{"compound": "amorphous oxide of In and Zn in the atomic ratio 2:1", "system": "In atom (bonded to 5 O; to 6 O without the defect; 2.39 Å from the defect) at an O vacancy (charge 0; the missing O was bonded to 4 In; nearest metals In at 1.7 Å, In at 2.4 Å, In at 2.5 Å, In at 2.8 Å and Zn at 3.7 Å)", "method": "DFT (r2SCAN)", "remark": "not checked against measurements; a learned potential made the glass; includes a lasting rearrangement of the glass; with the core hole its sign may differ", "initial-state ΔBE(In 1s) vs. the In mean in the defect-free film [eV]": 0.23, "change in the atom's initial-state In 1s binding energy on introducing the defect [eV]": 0.39}
{"compound": "amorphous In-Ga-Zn-O (In:Ga:Zn = 10:1:1)", "system": "In atom (bonded to 6 O; 3.88 Å from the defect) at an O vacancy holding two H (charge +2; as one H on metal and a hydroxyl; the missing O was bonded to 2 Ga and 1 Zn; nearest metals Ga at 1.8 Å, Zn at 1.9 Å, Ga at 2.8 Å, Ga at 3.2 Å and In at 3.5 Å)", "method": "DFT (r2SCAN)", "remark": "not checked against measurements; a learned potential made the glass; without the cell's charged background, about 0.2 eV higher per unit of positive charge; with the core hole its sign may differ", "initial-state ΔBE(In 1s) vs. the In mean in the defect-free film [eV]": -0.10, "change in the atom's initial-state In 1s binding energy on introducing the defect [eV]": -0.03}
{"compound": "amorphous oxide of In and Zn in the atomic ratio 1:5", "system": "In atom (bonded to 5 O; 3.38 Å from the defect) at an O vacancy holding two H (charge 0; as two H on metals; the missing O was bonded to 4 Zn; nearest metals Zn at 1.9 Å, Zn at 1.9 Å, Zn at 2.3 Å, Zn at 2.4 Å and Zn at 3.1 Å)", "method": "DFT (r2SCAN)", "remark": "not checked against measurements; a learned potential made the glass; with the core hole its sign may differ", "initial-state ΔBE(In 1s) vs. the In mean in the defect-free film [eV]": 0.19, "change in the atom's initial-state In 1s binding energy on introducing the defect [eV]": 0.00}
{"compound": "amorphous In-Ga-Zn-O (In:Ga:Zn = 2:1:2)", "system": "In atom (bonded to 4 O; 3.35 Å from the defect) at interstitial H (charge -1; as a hydroxyl; nearest metals Zn at 2.5 Å, In at 2.7 Å, In at 2.8 Å, In at 3.0 Å and Zn at 3.1 Å)", "method": "DFT (r2SCAN)", "remark": "not checked against measurements; a learned potential made the glass; metals trap two of the electrons, and in HSE06 such forms are almost never as stable as charge +1; includes a lasting rearrangement of the glass; without the cell's charged background, about 0.2 eV higher per unit of positive charge; with the core hole its sign may differ", "initial-state ΔBE(In 1s) vs. the In mean in the defect-free film [eV]": 0.10, "change in the atom's initial-state In 1s binding energy on introducing the defect [eV]": 0.09}
{"compound": "amorphous In-Ga-Zn-O (In:Ga:Zn = 3:2:1)", "system": "In atom (bonded to 5 O; 3.78 Å from the defect) at an O vacancy (charge 0; the missing O was bonded to 1 In and 2 Ga; nearest metals Ga at 1.5 Å, Ga at 1.7 Å, In at 2.7 Å, Ga at 3.3 Å and Zn at 3.6 Å)", "method": "DFT (r2SCAN)", "remark": "not checked against measurements; a learned potential made the glass; with the core hole its sign may differ", "initial-state ΔBE(In 1s) vs. the In mean in the defect-free film [eV]": 0.42, "change in the atom's initial-state In 1s binding energy on introducing the defect [eV]": -0.17}
{"compound": "amorphous oxide of In and Zn in the atomic ratio 1:1", "system": "In atom (bonded to 6 O; 2.76 Å from the defect) at interstitial H (charge +1; as a hydroxyl; nearest metals Zn at 2.5 Å, Zn at 2.5 Å, Zn at 2.5 Å, In at 2.7 Å and In at 2.8 Å)", "method": "DFT (r2SCAN)", "remark": "not checked against measurements; a learned potential made the glass; includes a lasting rearrangement of the glass; without the cell's charged background, about 0.2 eV higher per unit of positive charge; with the core hole its sign may differ", "initial-state ΔBE(In 1s) vs. the In mean in the defect-free film [eV]": -0.12, "change in the atom's initial-state In 1s binding energy on introducing the defect [eV]": 0.14}
{"compound": "amorphous In-Zn oxide (In:Zn = 1:2)", "system": "In atom (bonded to 6 O; 2.80 Å from the defect) at interstitial H (charge +1; as a hydroxyl; nearest metals Zn at 2.4 Å, Zn at 2.4 Å, Zn at 2.5 Å, Zn at 2.6 Å and In at 2.8 Å)", "method": "DFT (r2SCAN)", "remark": "not checked against measurements; a learned potential made the glass; without the cell's charged background, about 0.2 eV higher per unit of positive charge; with the core hole its sign may differ", "initial-state ΔBE(In 1s) vs. the In mean in the defect-free film [eV]": 0.27, "change in the atom's initial-state In 1s binding energy on introducing the defect [eV]": 0.25}
{"compound": "amorphous In-Zn oxide (In:Zn = 5:1)", "system": "In atom (bonded to 5 O; 3.49 Å from the defect) at two interstitial H from a split H2 (charge 0; as one H on metal and a hydroxyl; the metals nearest to either H are In at 1.8 Å, Zn at 2.3 Å, In at 2.6 Å, In at 2.8 Å and In at 3.2 Å)", "method": "DFT (r2SCAN)", "remark": "not checked against measurements; a learned potential made the glass; with the core hole its sign may differ", "initial-state ΔBE(In 1s) vs. the In mean in the defect-free film [eV]": -0.21, "change in the atom's initial-state In 1s binding energy on introducing the defect [eV]": 0.11}
{"compound": "amorphous oxide of In and Ga in the atomic ratio 2:1", "system": "In atom (neighbours O at 2.06, 2.13, 2.14, 2.20 and 2.24 Å; nearest metal Ga at 3.05 Å; 2.21 Å from the defect) at an O vacancy (charge +2; the missing O was bonded to 1 In and 2 Ga; nearest metals Ga at 2.1 Å, In at 2.2 Å, Ga at 2.6 Å, Ga at 2.8 Å and In at 3.6 Å)", "method": "DFT (r2SCAN)", "remark": "not checked against measurements; a learned potential made the glass; includes a lasting rearrangement of the glass; without the cell's charged background, about 0.2 eV higher per unit of positive charge; with the core hole its sign may differ", "initial-state ΔBE(In 1s) vs. the In mean in the defect-free film [eV]": 0.67, "change in the atom's initial-state In 1s binding energy on introducing the defect [eV]": 0.61}
{"compound": "amorphous InGaZnO4 (cooled at 3 K/ps)", "system": "In atom (with a share of the trapped electrons; neighbours O at 2.19, 2.19, 2.37 and 2.38 Å; nearest metal Ga at 2.64 Å; 4.89 Å from the defect) at an O vacancy holding one H (charge -1; as H on metal; the missing O was bonded to 1 In, 1 Ga and 1 Zn; nearest metals Zn at 1.7 Å, In at 2.0 Å, Ga at 2.6 Å, Ga at 3.4 Å and Ga at 3.6 Å)", "method": "DFT (r2SCAN)", "remark": "not checked against measurements; a learned potential made the glass; metals trap two of the electrons, and in HSE06 such forms are almost never as stable as charge +1; without the cell's charged background, about 0.2 eV higher per unit of positive charge; with the core hole its sign may differ", "initial-state ΔBE(In 1s) vs. the In mean in the defect-free film [eV]": 0.26, "change in the atom's initial-state In 1s binding energy on introducing the defect [eV]": -0.07}
{"compound": "amorphous oxide of In and Ga in the atomic ratio 1:2", "system": "In atom (bonded to 6 O; 3.68 Å from the defect) at an O vacancy holding one H (charge -1; as H on metal; the missing O was bonded to 3 Ga; nearest metals Ga at 1.6 Å, In at 2.2 Å, Ga at 2.3 Å, Ga at 2.9 Å and Ga at 3.4 Å)", "method": "DFT (r2SCAN)", "remark": "not checked against measurements; a learned potential made the glass; metals trap two of the electrons, and in HSE06 such forms are almost never as stable as charge +1; without the cell's charged background, about 0.2 eV higher per unit of positive charge; with the core hole its sign may differ", "initial-state ΔBE(In 1s) vs. the In mean in the defect-free film [eV]": -0.60, "change in the atom's initial-state In 1s binding energy on introducing the defect [eV]": -0.01}
{"compound": "amorphous oxide of In and Zn in the atomic ratio 1:3", "system": "In atom (bonded to 5 O; 3.41 Å from the defect) at two interstitial H from a split H2 (charge 0; as one H on metal and a hydroxyl; the metals nearest to either H are Zn at 1.6 Å, Zn at 1.7 Å, Zn at 2.5 Å, Zn at 2.5 Å and In at 2.7 Å)", "method": "DFT (r2SCAN)", "remark": "not checked against measurements; a learned potential made the glass; includes a lasting rearrangement of the glass; with the core hole its sign may differ", "initial-state ΔBE(In 1s) vs. the In mean in the defect-free film [eV]": 0.05, "change in the atom's initial-state In 1s binding energy on introducing the defect [eV]": -0.13}
{"compound": "amorphous In-Ga-Zn oxide (In:Ga:Zn = 5:1:6)", "system": "In atom (with a share of the trapped electrons; neighbours O at 2.08, 2.16 and 2.55 Å; nearest metal Zn at 2.50 Å; 3.32 Å from the defect) at an O vacancy holding one H (charge -1; as H on metal; the missing O was bonded to 3 In and 1 Zn; nearest metals Zn at 1.7 Å, In at 1.9 Å, In at 2.7 Å, Zn at 3.1 Å and In at 3.2 Å)", "method": "DFT (r2SCAN)", "remark": "not checked against measurements; a learned potential made the glass; metals trap two of the electrons, and in HSE06 such forms are almost never as stable as charge +1; without the cell's charged background, about 0.2 eV higher per unit of positive charge; with the core hole its sign may differ", "initial-state ΔBE(In 1s) vs. the In mean in the defect-free film [eV]": 0.53, "change in the atom's initial-state In 1s binding energy on introducing the defect [eV]": 0.58}
{"compound": "amorphous In-Ga-Zn-O (In:Ga:Zn = 3:1:1)", "system": "In atom (bonded to 5 O; 3.33 Å from the defect) at interstitial H (charge -1; as H on metal; nearest metals Zn at 1.6 Å, Ga at 1.8 Å, In at 3.1 Å, In at 3.3 Å and In at 3.3 Å)", "method": "DFT (r2SCAN)", "remark": "not checked against measurements; a learned potential made the glass; usually not the lowest form at this charge; without the cell's charged background, about 0.2 eV higher per unit of positive charge; with the core hole its sign may differ", "initial-state ΔBE(In 1s) vs. the In mean in the defect-free film [eV]": 0.19, "change in the atom's initial-state In 1s binding energy on introducing the defect [eV]": 0.13}
{"compound": "amorphous oxide of In and Ga in the atomic ratio 3:1", "system": "In atom (bonded to 6 O; 3.95 Å from the defect) at an O vacancy (charge +2; the missing O was bonded to 2 In and 2 Ga; nearest metals Ga at 2.0 Å, Ga at 2.1 Å, In at 2.6 Å, In at 2.7 Å and In at 3.6 Å)", "method": "DFT (r2SCAN)", "remark": "not checked against measurements; a learned potential made the glass; without the cell's charged background, about 0.2 eV higher per unit of positive charge; with the core hole its sign may differ", "initial-state ΔBE(In 1s) vs. the In mean in the defect-free film [eV]": 0.33, "change in the atom's initial-state In 1s binding energy on introducing the defect [eV]": 0.00}
{"compound": "amorphous In2O3 (a-In2O3)", "system": "In atom (with a share of the trapped electrons; neighbours O at 2.15, 2.18, 2.19 and 2.32 Å; nearest metal In at 2.88 Å; 2.01 Å from the defect) at an O vacancy (charge 0; the missing O was bonded to 3 In; nearest metals In at 1.8 Å, In at 2.0 Å, In at 2.6 Å, In at 3.5 Å and In at 3.8 Å)", "method": "DFT (r2SCAN)", "remark": "not checked against measurements; a learned potential made the glass; the structure isn't a minimum in HSE06; with the core hole its sign may differ", "initial-state ΔBE(In 1s) vs. the In mean in the defect-free film [eV]": 0.43, "change in the atom's initial-state In 1s binding energy on introducing the defect [eV]": 0.69}